DFT results

At the HISS level, a Si dangling bond (backed by three Si) with added O near the interface of Si2N2O on Si(001) (1.0 Å into the Si from interface 2) (remark: one site in one model; shallow levels aren't counted; a lower structure may be missing; the passivant also bonds to other atoms) shows a stable charge across the gap of Si of -1 e.